C on Si's site near the interface of nitrided SiO2 on the polar faces of 4H-SiC, 3.2 Å into the 4H-SiC from interface 1, the Si face, (0001), of 4H-SiC against nitrided SiO2 by HSE06 (remark: one site in one model; this method missed its lab check) -> thermodynamic charge-state transition energy (+1/0) measured from the valence band top of 4H-SiC 0.51 eV, thermodynamic charge-state transition energy (0/-1) measured from the valence band top of 4H-SiC 2.74 eV